Calculated properties

| Compound | System | Method | Unit-cell parameter a [Å] | Average distance from the dopant site to its 4 nearest neighbors [Å] | Relative variation of the volume per atom [%] |
|---|---|---|---|---|---|
| InAs | Re dopant on an In site, 3.7% Re doping | r²SCAN | 6.095 | 2.417 | -0.650 |